Computed values

cubic carbon (C) in Fd-3m, Sb<sub>C</sub>, charge 0, spin 1/2, about C3v symmetry, nucleus: Sb with 7 C at 1.87 to 2.58 Å, part of the defect and with the most spin
functional: HSE06
remark: the cell is far too small for this state
¹²¹Sb quadrupolar coupling constant C<sub>Q</sub>: 45.9 MHz
η: 0.00
local spin population from Voronoi analysis: 0.055 electrons
atomic s spin population ρ<sub>s</sub> (PAW sphere): 0.002 electrons
integrated p spin density inside the atomic PAW sphere: 0.033 electrons
d-projected spin magnetization within the atom's PAW sphere: 0.021 electrons